DFT-r2SCAN gives Pd5PbSe2 (space group I4/mmm, #139) a bulk modulus of 36 GPa.

DFT-r2SCAN predicts that Li4FeNbW2O12 (space group P1, #1) has a bulk modulus of 117 GPa.

DFT-r2SCAN predicts that Ag8Zn4In (space group P-43m, #215) has a bulk modulus of 98 GPa.

r²SCAN+rVV10 gives PtAu2Sn4 (space group R-3m, #166) a bulk modulus of 95 GPa.